Simulation summary

single aluminum adatom on the aluminum-terminated (001) face of Os2Al3-structured Ru2Al3, bulk-terminated, minimum-surface-energy termination | RPBE (remark: not checked against measurements; uses lower magnetic states in which it wasn't relaxed) | effective formation energy (against the bulk, stoichiometric crystal at 300 °C) 1.77 eV
amorphous mixed oxide of indium, gallium and zinc in the atomic proportions 10:1:1, H atom (of a hydroxyl; nearest O at 0.974 and 2.41 Å; its O has In at 2.29 Å (which has 6 O), In at 2.34 Å (6 O), In at 2.43 Å (6 O)) at interstitial H (charge +1; as a hydroxyl; nearest metals In at 2.6 Å, In at 2.7 Å, In at 2.7 Å, Ga at 2.9 Å and In at 3.0 Å) | HSE06 on r2SCAN geometries (remark: such values missed their lab check, which had only other elements; a learned potential made the glass) | quadrupole coupling C_Q of ²H 0.276 MHz | field-gradient asymmetry η 0.05
amorphous In-Ga-Zn oxide (In:Ga:Zn = 1:1:2), Ga atom (bonded to 4 O at 1.82 to 1.90 Å), defect-free, quenched sample 4 | HSE06 on r2SCAN geometries (remark: such values missed their lab check; a learned potential made the glass) | quadrupole coupling C_Q of ⁷¹Ga 21.3 MHz
ruthenium at the coincidence-lattice interface of copper (111) with the aluminum-terminated (0001) face of α-phase Al2O3, 0.72 nm² of interface per solute atom, surface cell ratio 13:4, relative rotation 13.9°, residual Al2O3 strain -4.2% / -4.2% | RPBE (remark: the same calculation in r2SCAN missed its lab check; an idealized interface, with no sites tried inside the Al2O3; the cell's two interfaces act on each other across the thin layer; the fracture surfaces are metastable) | Rice-Wang change in the work of separation per solute atom (negative if embrittling) (solute on the Cu fracture surface) -0.11 eV
Al0.67Sc0.33N (wurtzite), Mg content 8.33% and Si content 8.33% of cation sites, zero pressure, one Al24Sc16Si4Mg4N48 SQS, single-domain state | r²SCAN (remark: not checked against measurements) | elastic constant C11 296 GPa | elastic constant C12 141 GPa | elastic constant C13 127 GPa | elastic constant C33 197 GPa | elastic constant C44 98 GPa
organosilicate glass (SiCOH) in porous form (methyl:Si = 2:3, cell formula Si27C18O45H54), reaction Si-CH3 + HCl → Si-Cl + CH4 of one molecule with one Si-CH3 bond, one bond chosen for product stability, 1.84 Å long, coordination 3 O + 1 C at the attacked Si and 3 H + 1 Si at the leaving C, angles to the bond at that C 110°, 111°, 111° | rev-vdW-DF2 on r2SCAN+rVV10 geometries (remark: barely checked against measurements; the glass is a bond-switching model; probably about 0.2 eV too low, to judge by coupled cluster on molecules) | transition-state energy (relative to the free gas and the empty glass) 1.63 eV | activation barrier (from the molecule's lowest state beside the bond) 2.04 eV
gaseous Si3H8, 10 Pa in 100 Pa of N2 | unimolecular rate theory on PBE0-D3(BJ) (remark: the same calculation in ωB97M-V missed its lab check on main-group rates) | log10 of an upper bound on the total one-step unimolecular decomposition rate in s⁻¹ (100 °C) -15.9 | log10 of an upper bound on the total one-step unimolecular decomposition rate in s⁻¹ (200 °C) -8.8 | log10 of an upper bound on the total one-step unimolecular decomposition rate in s⁻¹ (300 °C) -4.2 | log10 of an upper bound on the total one-step unimolecular decomposition rate in s⁻¹ (400 °C) -1.2 | temperature at which an upper bound on the total one-step unimolecular decomposition rate reaches 0.01 s⁻¹ 370 °C
the gas-phase dissociation SnMe3(NMe2) → SnMe2(NMe2) + CH3 | B2GP-PLYP-D3(BJ)//ωB97X-D3(BJ) (remark: not checked against measurements) | bond dissociation energy at 0 K 2.74 eV
interstitially incorporated H close to where the HfO2/SiO2 stack meets a strained Si0.5Ge0.5(001) layer pseudomorphic to Si, 3.0 Å into the amorphous SiO2 from interface 2, the first interface of SiO2 with HfO2, bonded to 1 O at charge +1, bonded to 1 Si at charge -1 | r²SCAN (remark: one site in one model; shallow levels aren't counted) | stable charge across the gap of Si0.5Ge0.5 -1 e
CHCHC on N-terminated ε-TaN(10-11) | r2SCAN+rVV10//rev-vdW-DF2 (remark: the same calculation in rev-vdW-DF2 missed its lab check) | formation energy (against CH4(g) and H2(g)) 2.98 eV
gas-phase reaction BiMe2(SH) → BiMe2 + SH | a collision-limit estimate on r2SCAN-D4//PBE0-D3(BJ) (remark: not checked against measurements) | log10 of an upper bound on the high-pressure rate constant in s⁻¹ (200 °C) -9.7 | log10 of an upper bound on the high-pressure rate constant in s⁻¹ (300 °C) -5.0 | log10 of an upper bound on the high-pressure rate constant in s⁻¹ (400 °C) -1.7
gas-phase ion-pair formation e⁻ + SnH2(OMe) → SnH(OMe)⁺ + H⁻ + e⁻ | ωB97M-V//ωB97X-D3(BJ) (remark: not checked against measurements) | thermochemical threshold energy at 0 K 9.31 eV
H interstitial in amorphous In-Zn-O (In:Zn = 1:5), averaged over all O with 2 In and 2 Zn nearest neighbours | r²SCAN (remark: a learned potential made the glass; not checked against measurements) | energy relative to the average O site (charge +1) 0.08 eV
layered hexagonal (held flat) AlN with La on 16.7% of the cation sites, clamped to the wurtzite phase's (0001) plane at -2% biaxial strain, one quasi-random Al40La8N48 cell | HSE06 on r2SCAN+rVV10 geometries (remark: not checked against measurements) | energy relative to the wurtzite film 474.8 meV per formula unit
amorphous In-Zn oxide (In:Zn = 1:3), O atom (neighbours Zn at 1.88 Å (which has 4 O), Zn at 1.98 Å (4 O), Zn at 2.05 Å (4 O), In at 2.28 Å (6 O)), defect-free, quenched sample 3, 1 eV broadening, energy scale calibrated to ZnO's measured peak | r2SCAN with half a core hole (remark: not checked against measurements; a learned potential made the glass) | peak cross-section of the O K-edge absorption (1st of 4 peaks) 0.84 Mb | peak cross-section of the O K-edge absorption (2nd of 4 peaks) 1.11 Mb | peak cross-section of the O K-edge absorption (3rd of 4 peaks) 0.51 Mb | peak cross-section of the O K-edge absorption (4th of 4 peaks) 0.44 Mb
amorphous InGaZnO4 (cooled at 3 K/ps), Zn atom (bonded to 4 O; 2.07 Å from the defect) at an O vacancy (charge +2; the missing O was bonded to 1 In, 1 Ga and 2 Zn; nearest metals Zn at 2.1 Å, In at 2.2 Å, Zn at 2.3 Å, Ga at 2.6 Å and Ga at 3.6 Å) | r²SCAN (remark: not checked against measurements; a learned potential made the glass; includes a lasting rearrangement of the glass; without the cell's charged background, about 0.2 eV higher per unit of positive charge; with the core hole its sign may differ) | initial-state Zn 1s binding-energy shift (relative to its element's mean in the defect-free film) -0.06 eV | initial-state Zn 1s binding-energy shift (relative to the same atom without the defect) -0.02 eV
amorphous In-Ga-Zn oxide (In:Ga:Zn = 1:2:1), O atom (bonded to 2 In and 1 Zn; 3.04 Å from the defect) at an O vacancy (charge 0; the missing O was bonded to 1 Ga and 3 Zn; nearest metals Zn at 1.5 Å, Zn at 1.6 Å, Zn at 1.6 Å, Ga at 2.7 Å and In at 3.5 Å) | HSE06 on r2SCAN geometries (remark: such values missed their lab check; a learned potential made the glass) | quadrupole coupling C_Q of ¹⁷O 6.32 MHz
monoclinic HfO2 (P2_1/c), F replacing O (FO), charge 0, spin 1/2, on the O site with 3 Hf at a mean 2.08 Å, about C1 symmetry, nucleus: F with 3 Hf at 2.18 to 2.26 Å and 1 O at 2.48 Å, part of the defect, 2.21 Å from the atom with the most spin | r2SCAN on HSE06 geometries (remark: in a test radical the isotropic part was over 25% off the all-electron value) | isotropic ¹⁹F hyperfine coupling a 15.9 MHz | axial ¹⁹F hyperfine coupling b (A∥ = a + 2b) 5.03 MHz
bare (110) face of tungsten, HfCl4 adsorbed on a full inhibitor layer of diethyl sulfide (bound by Et2S → C2H5S* + C2H5*; 2.7 per nm²), surface cell area 1.48 nm² | transition-state theory on optB88-vdW//r2SCAN+rVV10 (remark: not checked against measurements; with estimated vibrations) | Arrhenius activation energy of molecular desorption (250 °C) 0.52 eV | log10 of the rate constant of molecular desorption in s⁻¹ (150 °C) 10.3 | log10 of the rate constant of molecular desorption in s⁻¹ (250 °C) 11.5 | log10 of the rate constant of molecular desorption in s⁻¹ (350 °C) 12.3
beta-Si3N4, Ge replacing Si (GeSi), charge 0, atom: Si with 4 N at 1.72 to 1.74 Å, 3.1 Å from the defect | HSE06 ΔSCF on r2SCAN geometries (remark: such values missed their lab check; the frozen core may make Si's shifts 10 to 20% too large) | core-level Si 2p binding-energy shift (relative to the perfect crystal) -0.06 eV
amorphous mixed oxide of indium, gallium and zinc in the atomic proportions 3:1:2, O atom (neighbours In at 2.05 Å (which has 4 O), In at 2.13 Å (6 O), In at 2.16 Å (5 O); 2.76 Å from the defect) at an O vacancy (charge +1; the missing O was bonded to 2 In and 1 Ga; nearest metals In at 1.9 Å, In at 2.1 Å, Ga at 2.3 Å, In at 3.3 Å and In at 3.7 Å) | r²SCAN (remark: not checked against measurements; a learned potential made the glass; it may ionize in a larger cell; this form is never the stable one in HSE06) | isotropic ¹⁷O hyperfine coupling -46.2 MHz | principal ¹⁷O hyperfine value (smallest in size) -35.8 MHz | principal ¹⁷O hyperfine value (middle in size) -36.3 MHz | principal ¹⁷O hyperfine value (largest in size) -66.6 MHz
layered hexagonal GaN doped with 16.7 cat% Sc, held flat, Ga40Sc8N48 SQS supercell, one configuration, coherent with wurtzite (0001) at +1% biaxial strain | r2SCAN+rVV10 (remark: not checked against measurements) | energy relative to the wurtzite film 395.4 meV per formula unit
ZrCl4 on amorphous SiO2 with 4.1 Si-CH3 groups/nm², non-dissociative adsorption, θ = 0.69 nm⁻² | r2SCAN+rVV10 (remark: one small patch, and a learned potential made the glass; at best metastable, as a reacted form is lower in r2SCAN+rVV10) | shortest bond from adsorbate Zr to surface O 2.39 Å | largest change in Zr-Cl bond length on adsorption 0.089 Å
CrB-type CaSi, J ⟂ [10-1] within the (101) surface plane, single crystal, Fuchs-Sondheimer-type diffuse surfaces with p = 0 | r2SCAN + a Boltzmann size-effect model (remark: not checked against measurements; its bulk resistivity comes from a calculation that missed its lab check) | square-wire resistivity at 295 K (5 nm wide) 183 μΩ cm | square-wire resistivity at 295 K (10 nm wide) 125 μΩ cm | square-wire resistivity at 295 K (20 nm wide) 94.4 μΩ cm